Simulation summary

amorphous SiO2 with 4.1 OH per nm², band of the bend of OH bonded to Si (mixed with the twist of CH2 bonded to C and N; the highest in wavenumber of 3 such; one mode per cell) at the reacting site after the step O-H* + SiMe3(NC4H8) → O-SiMe2(NC4H8)* + CH4, 1.5 nm² cell; r²SCAN+rVV10 (remark: not checked against measurements; one small patch, and a learned potential made the glass; the product may have lower forms); infrared intensity (per cell, field normal to the surface): 37 km/mol
amorphous In-Ga-O with In:Ga = 1:2, O atom (bonded to 2 In and 2 Ga; 2.30 Å from the defect) at an O vacancy holding one H (charge +1; as H on metal; the missing O was bonded to 1 In and 3 Ga; nearest metals Ga at 1.9 Å, Ga at 1.9 Å, Ga at 2.2 Å, In at 2.3 Å and Ga at 3.4 Å); HSE06 on r²SCAN geometries (remark: such values missed their lab check; a learned potential made the glass); quadrupole coupling C_Q of ¹⁷O: -2.67 MHz
atomic O on the Mo/Si-terminated tetragonal MoSi2(110) surface, O coverage 5.6 atoms/nm² (3 per cell), most weakly bound adatom at its most stable site, the rest staying adsorbed; rev-vdW-DF2; largest displacement of a host atom (in the cell, from all its O atoms together): 0.40 Å; strain energy of the host lattice (in the cell, from all its O atoms together): 0.83 eV
otherwise clean Si(001)-(2×1) surface, band of the bend of CH bonded to three Si (2 modes per cell) at the reacting site before the step Cl* + H* → HCl(g) (at the two atoms of one dimer (Si-Cl and C-H)), supercell cross-section 2.4 nm²; r²SCAN+rVV10 (remark: not checked against measurements); infrared intensity (per cell, field normal to the surface): 4.3 km/mol
zinc-blende AsB, Be_B-H_i, charge 0, Cs symmetry, local vibrational mode: the 2nd highest of 5, mainly a stretch of As-H; PBEsol at r²SCAN's lattice; harmonic wavenumber (64-site cell, one k-point): 1114 cm-1
the reaction Ir(C2H4)2(Cp)* → Ir(C2H4)2* + (Cp)* on Ir(111) precovered with 5.0 O per nm², 1.61 nm² cell; optB88-vdW//rev-vdW-DF2 (remark: the same calculation in rev-vdW-DF2 missed its lab check on clean surfaces' barriers; any barrier to entering the layer is left out; the saddle is mainly another motion than the bond's breaking); energy of the transition state relative to the gas-phase reactant: -0.11 eV
Nb2N (P-31m), interstitial Cl, Cl takes a site of N and pushes that atom out, under 1 bar of Cl2, if no compound forms; RPBE on rescaled r²SCAN geometries (remark: not checked against measurements; the lowest interstitial has a host atom off its site, which may take a high barrier to reach; in the undisturbed crystal it would dissolve less, bind to vacancies more strongly and perhaps move faster); log10 of the solubility in Cl atoms per host atom (100 °C): -61.8; log10 of the solubility in Cl atoms per host atom (400 °C): -36.4; log10 of the solubility in Cl atoms per host atom (800 °C): -24.6
bare β-Mo2N(001), ordered monolayer of the carboxylic acid C9H18O2 (R-COOH → RCOO* + ½ H2, R = octyl), 5.54 molecules per nm², 1 per cell; r²SCAN+rVV10 on rev-vdW-DF2 geometries (remark: not checked against measurements; r2SCAN+rVV10's magnetism here may be an artefact); work function of the uncoated surface: 3.81 eV